* α-quartz SiO2(10-10) with 7.6 vicinal silanols per nm², etch step (*O)3SiF + HF(g) + H2O(g) → (*O)2SiF2 + *OH + H2O(g) (HF breaking the Si-O back bond, with H2O as the proton's relay), A = 1.31 nm² per surface cell: r2SCAN+rVV10 (remark: the reference surface relaxed to a lower form) TS Bader partial charge on the reacting Si atom 3.38 e, TS Bader partial charge on the reacting F atom -0.82 e
* low-density a-InGaZnO$_{4}$ (ρ = 5.53 g/cm³), O atom (neighbours Ga at 1.81 Å (which has 4 O), Ga at 1.83 Å (4 O), In at 2.18 Å (6 O)), no defects, quench #5: HSE06 ΔSCF on r2SCAN geometries (remark: not checked against measurements; a learned potential made the glass) O 1s core-level shift (CLS) from the mean O binding energy in the pristine film -0.13 eV
* ruthenium (Ru) in P6$_{3}$/mmc, Ti–Ti solute pair (both atoms on Ru lattice sites), 96-site supercell, pair separation 4.19 Å, lattice-site separation 4.27 Å, 3 common host neighbors: r2SCAN change in relaxation volume upon pair formation 0.2 Å3, maximum displacement d$_{max}$ of the host atoms 0.04 Å, Bader charge on Ti 1.42 e, shortest Ti-Ru interatomic distance 2.64 Å, off-centre shift of titanium relative to its lattice site 0.04 Å
* o-hafnium oxide in Pca2$_{1}$, H interstitial defect, net spin moment: 1 μB for charge 0, 0 μB for charge -1, metastable defect configuration for charge 0: r2SCAN (remark: one charge is never the lowest (negative U)) generalized coordinate change ΔQ, charge states 0/-1 4.62 amu^½ Å, largest shift in atomic position between the relaxed 0 and -1 charge states 0.46 Å